DFT results

Q: What does WC give for the Au6BaGe(10-10) surface [R-3m] (9.8 Å thick)?
A: The N(E) within ~0.2 eV of E_F is 0.274 states/eV per atom.